DFT results

## interstitial H near the interface of amorphous SiO2 on amorphous InGaZnO4, 1.5 Å into the amorphous SiO2 from interface 1, bonded to 1 O at charge +1, bonded to 1 In + 1 Zn at charge -1, Fermi level at the VBM of amorphous InGaZnO4, against H2 molecules
HSE results
remark: one site in one model; not checked against measurements
formation energy (charge +1): -3.99 eV

## N2H4 over hydroxylated h-La2O3(0001) (hexagonal, 10.0 OH per nm²), not dissociated, surface concentration 0.83E14 cm-2
rev-vdW-DF2//r²SCAN+rVV10 results
remark: not checked against measurements; distant slab atoms move, so it may depend on the cell's size; one of several forms of this termination; the surface is metastable, as it has a lower form; a bond of the surface opens
adsorption energy (negative if bound): -0.89 eV

## h-BN-like Al0.67Sc0.33N with 16.7% Ga substitution on the cation sublattice, layers constrained to be planar, epitaxial constraint: wurtzite-phase (0001), biaxial strain +2%, single quasirandom configuration, Al24Sc16Ga8N48
HSE06 on r²SCAN+rVV10 geometries results
remark: not checked against measurements
energy relative to the wurtzite film: 155.4 meV per formula unit

## Cu (space group No. 225), Ag solute atom at the (111) surface, (332) vicinal, no reconstruction, step B (close-packed, triangular microfacet), 11.7 Å terraces, 1 Ag/7.6 Å of step, vs. first-layer Ag_Cu at mid-terrace
GGA-PBEsol results
remark: not checked against measurements
site energy (in place of a step-edge Cu atom): -0.16 eV
site energy (in place of a top-layer Cu atom at the step's foot): 0.28 eV
site energy (attached to the step as an adatom, with the extra Cu atom at the bulk's energy): 0.04 eV
site energy (as an adatom on the terrace, with the extra Cu atom at the bulk's energy): 0.56 eV